DFT results

tetragonal BaLaCu₂Ge₂ [P4mm, No. 99]; HSE; bulk modulus 41 GPa
tetragonal Ca₄GeS₅ [I4, No. 79]; PET-OMAD-S (machine-learned potential); lowest optical phonon at the zone centre (negative if imaginary) 81.59 cm⁻¹; mean lattice thermal conductivity at 300 K 3.497 W/(m K); lattice thermal conductivity across the c axis at 300 K 3.385 W/(m K); lattice thermal conductivity along the c axis at 300 K 3.721 W/(m K); mean lattice thermal conductivity at 300 K with a single isotope of each element 3.525 W/(m K)